Calculated properties

Q: What does DFT-PBE give for Pd2SnPo [P-6m2] (wavelength: 633, thickness: 10)?
A: The chroma is 11, the flat-surface absorptance averaged over the solar spectrum is 33 %, the VLT of a 10 nm film is 27 % and the energy width of the hyperbolic regime is 0.00 eV.

Task: estimate the DFT-PBEsol result for ReAg3P2 [P-6m2] (wavelength: 633, thickness: 10).
Answer: chroma 9, flat-surface absorptance averaged over the solar spectrum 49 %, VLT of a 10 nm film 27 % and energy width of the hyperbolic regime 0.00 eV

Task: estimate the DFT-r2SCAN result for the Ti-Pd-Pt compound Ti2Pd3Pt3 [#194] (wavelength: 633, thickness: 10).
Answer: chroma 2, flat-surface absorptance averaged over the solar spectrum 37 %, luminous transmittance in daylight (10 nm film) 8 %, energy width of the hyperbolic regime 0.00 eV and reflectance contrast between polarisations at 633 nm 5 points

Q: What does DFT-PBE give for Ta2BSe2 [#164] (wavelength: 633, thickness: 10)?
A: The chroma is 5, the flat-surface absorptance averaged over the solar spectrum is 61 %, the VLT of a 10 nm film is 42 % and the energy width of the hyperbolic regime is 0.56 eV.

Q: What does DFT-PBEsol give for the Lu-Mg-Pd compound LuMgPd2 [#123] (wavelength: 633, thickness: 10)?
A: The chroma is 8, the flat-surface absorptance averaged over the solar spectrum is 34 %, the luminous transmittance in daylight (10 nm film) is 40 %, the energy width of the hyperbolic regime is 0.00 eV, the reflectance contrast between polarisations at 633 nm is 26 points and the ⟨σ_abs⟩/V over the 400–700 nm band for a small sphere in H₂O is 29.5 μm² per μm³.

Task: estimate the DFT-r2SCAN result for the Nb-Pd-Hg compound Nb6PdHg [#200] (wavelength: 633, thickness: 10).
Answer: chroma 1, flat-surface absorptance averaged over the solar spectrum 31 %, luminous transmittance in daylight (10 nm film) 13 %, energy width of the hyperbolic regime 0.00 eV, reflectance contrast between polarisations at 633 nm 0 points and ⟨σ_abs⟩/V over the 400–700 nm band for a small sphere in H₂O 10.1 μm² per μm³

Task: estimate the r2SCAN+rVV10 result for RbRh2P2 [I4/mmm] (wavelength: 633, thickness: 10).
Answer: chroma 10, flat-surface absorptance averaged over the solar spectrum 61 %, luminous transmittance in daylight (10 nm film) 43 %, energy width of the hyperbolic regime 0.28 eV and reflectance contrast between polarisations at 633 nm 1 points

Q: What does DFT-r2SCAN give for HfMnB4 (hafnium manganese boride) [#65] (wavelength: 633, thickness: 10)?
A: The chroma is 5, the flat-surface absorptance averaged over the solar spectrum is 45 %, the luminous transmittance in daylight (10 nm film) is 28 %, the energy width of the hyperbolic regime is 0.00 eV and the reflectance contrast between polarisations at 633 nm is 9 points.

Task: estimate the DFT-PBEsol result for palladium monotelluride [#225] (wavelength: 633, thickness: 10).
Answer: chroma 35, flat-surface absorptance averaged over the solar spectrum 20 %, luminous transmittance in daylight (10 nm film) 58 %, energy width of the hyperbolic regime 0.00 eV and reflectance contrast between polarisations at 633 nm 0 points

Q: What does DFT-PBE give for ThSbTe [#129] (wavelength: 633, thickness: 10)?
A: The chroma is 5, the flat-surface absorptance averaged over the solar spectrum is 52 %, the VLT of a 10 nm film is 30 % and the energy width of the hyperbolic regime is 0.74 eV.

Task: estimate the DFT-PBEsol result for SrCa2Hg2 [I4/mmm] (wavelength: 532, thickness: 10).
Answer: chroma 1, flat-surface absorptance averaged over the solar spectrum 30 %, luminous transmittance in daylight (10 nm film) 44 %, energy width of the hyperbolic regime 0.00 eV and reflectance contrast between polarisations at 532 nm 1 points

Task: estimate the DFT-r2SCAN result for the Ca-Pd-Cd compound CaPdCd [#189] (wavelength: 633, thickness: 10).
Answer: chroma 15, flat-surface absorptance averaged over the solar spectrum 31 %, luminous transmittance in daylight (10 nm film) 45 %, energy width of the hyperbolic regime 0.00 eV and reflectance contrast between polarisations at 633 nm 13 points

Q: What does DFT-PBEsol give for WRePt [P-6m2] (wavelength: 633, thickness: 10)?
A: The chroma is 1, the flat-surface absorptance averaged over the solar spectrum is 34 %, the luminous transmittance in daylight (10 nm film) is 14 %, the energy width of the hyperbolic regime is 0.00 eV, the reflectance contrast between polarisations at 633 nm is 6 points and the ⟨σ_abs⟩/V over the 400–700 nm band for a small sphere in H₂O is 9.6 μm² per μm³.

Task: estimate the DFT-r2SCAN result for the Ac-Ir-Tl-In compound Ac2IrTl4In4 [#123] (wavelength: 633, thickness: 10).
Answer: chroma 8, flat-surface absorptance averaged over the solar spectrum 32 %, luminous transmittance in daylight (10 nm film) 25 %, energy width of the hyperbolic regime 0.00 eV and reflectance contrast between polarisations at 633 nm 4 points

Task: estimate the DFT-PBE result for the Ba-Sr-Zn compound BaSrZn [#107] (wavelength: 633, thickness: 10).
Answer: chroma 7, flat-surface absorptance averaged over the solar spectrum 38 %, luminous transmittance in daylight (10 nm film) 48 %, energy width of the hyperbolic regime 0.00 eV and reflectance contrast between polarisations at 633 nm 8 points

Q: What does DFT-r2SCAN give for SrLaCdH (strontium lanthanum cadmium hydride) [#129] (wavelength: 633, thickness: 10)?
A: The chroma is 14, the flat-surface absorptance averaged over the solar spectrum is 45 %, the VLT of a 10 nm film is 46 % and the energy width of the hyperbolic regime is 0.00 eV.

Q: What does DFT-r2SCAN give for the Y-Ir compound YIr2 [#194] (wavelength: 633, thickness: 10)?
A: The chroma is 3, the flat-surface absorptance averaged over the solar spectrum is 37 %, the luminous transmittance in daylight (10 nm film) is 15 %, the energy width of the hyperbolic regime is 0.00 eV and the reflectance contrast between polarisations at 633 nm is 1 points.

Q: What does DFT-r2SCAN give for the Li-Pd compound LiPd [#187] (wavelength: 633, thickness: 10)?
A: The chroma is 4, the flat-surface absorptance averaged over the solar spectrum is 37 %, the luminous transmittance in daylight (10 nm film) is 47 %, the energy width of the hyperbolic regime is 1.39 eV and the reflectance contrast between polarisations at 633 nm is 42 points.

Task: estimate the DFT-r2SCAN result for copper dialuminide [#62] (wavelength: 633, thickness: 10).
Answer: chroma 1, flat-surface absorptance averaged over the solar spectrum 22 %, luminous transmittance in daylight (10 nm film) 13 %, energy width of the hyperbolic regime 0.00 eV, reflectance contrast between polarisations at 633 nm 18 points and ⟨σ_abs⟩/V over the 400–700 nm band for a small sphere in H₂O 8.2 μm² per μm³

Q: What does DFT-PBEsol give for the Ba-Tl-Pb compound BaTlPb [#156] (wavelength: 800, thickness: 10)?
A: The chroma is 5, the flat-surface absorptance averaged over the solar spectrum is 48 %, the luminous transmittance in daylight (10 nm film) is 27 %, the energy width of the hyperbolic regime is 0.00 eV and the reflectance contrast between polarisations at 800 nm is 20 points.

Q: What does DFT-PBEsol give for the Ba-Mg-Hg compound BaMg7Hg2 [#123] (wavelength: 633, thickness: 10)?
A: The chroma is 2, the flat-surface absorptance averaged over the solar spectrum is 15 %, the luminous transmittance in daylight (10 nm film) is 26 %, the energy width of the hyperbolic regime is 0.00 eV and the reflectance contrast between polarisations at 633 nm is 2 points.

Q: What does DFT-r2SCAN give for the Ra-Ac-Au-Pb compound RaAcAu3Pb [#156] (wavelength: 633, thickness: 10)?
A: The chroma is 7, the flat-surface absorptance averaged over the solar spectrum is 43 %, the VLT of a 10 nm film is 32 % and the energy width of the hyperbolic regime is 0.00 eV.

Task: estimate the DFT-r2SCAN result for the Pd-Au compound PdAu2 [#139] (wavelength: 633, thickness: 10).
Answer: chroma 4, flat-surface absorptance averaged over the solar spectrum 33 %, luminous transmittance in daylight (10 nm film) 29 %, energy width of the hyperbolic regime 0.00 eV and reflectance contrast between polarisations at 633 nm 1 points

Task: estimate the DFT-PBEsol result for CaPt3P (calcium platinum phosphide) [#129] (wavelength: 800, thickness: 10).
Answer: chroma 2, flat-surface absorptance averaged over the solar spectrum 42 %, luminous transmittance in daylight (10 nm film) 20 %, energy width of the hyperbolic regime 0.00 eV and reflectance contrast between polarisations at 800 nm 11 points